Computed values

Mg6SbAs3 (R-3m) by r²SCAN -> volume 24.6 Å3/atom
In2AlAs3 (Imm2) by PET-MAD-S 1.6 (machine-learned potential) -> volume 26.4 Å3/atom
AlCoN2Ti4 (P-6m2, #187) by PET-OMat-S (machine-learned potential) -> volume 12.5 Å3/atom
HfN2Ti (P-6m2, #187) by PET-OMAD-S (machine-learned potential) -> volume 10.3 Å3/atom